HSE06 on r2SCAN geometries gives an O atom (bonded to 2 In and 1 Ga; 2.79 Å from the defect) at an O vacancy holding two H (charge 0; as two H on metals; the missing O was bonded to 2 In and 1 Zn; nearest metals In at 2.1 Å, In at 2.5 Å, Zn at 2.5 Å, Zn at 2.6 Å and Zn at 3.7 Å) in low-density amorphous InGaZnO₄ (4.75 g/cm³) (remark: such values missed their lab check; a learned potential made the glass) a quadrupole coupling C_Q of ¹⁷O of 6.14 MHz.